At the DFT-PBE level, rhombohedral titanium bismuth aluminum oxide (TiBiAl2O6) (R3) shows a total magnetic moment per atom of 0.1 Bohr magnetons per atom. At the DFT-PBEsol level, a (110)-oriented surface of orthorhombic titanium zinc silicide (Ti2ZnSi) (Pmmm) (9.0-Å-thick slab) shows an electronic density of states near the Fermi level (within about 0.2 eV) of 0.981 states/eV per atom.